We ran r²SCAN+rVV10 on the reaction O-H* + MoOF4 → O-MoOF3* + HF at a full inhibitor layer of acetic acid (bound by AcOH + OH* → C2H3O2* + H2O; 3.4 per nm²) on amorphous SiO2 with 4.1 OH per nm² (1.45 nm² cell) (remark: one patch of a glass that a learned potential made; the slab has a lower form) and found that its Bader charge of the reacting O atom at the transition state is -1.47 e, its Bader charge of the reacting H atom at the transition state is 0.71 e, its Bader charge of the reacting Mo atom at the transition state is 2.98 e and its Bader charge of the reacting F atom at the transition state is -0.74 e.
We ran rev-vdW-DF2 on the Mo(111) slab with a single Cu-for-Mo substitution at 5.2 Å depth (remark: run without spin, though it may be magnetic) and found that its height of Cu above the clean surface's top atoms is -5.18 Å, its displacement of Cu from the lattice site is 0.01 Å, its distance from Cu to the nearest Mo is 2.65 Å, its Bader charge of Cu is -0.35 e and its largest displacement of a host atom is 0.05 Å.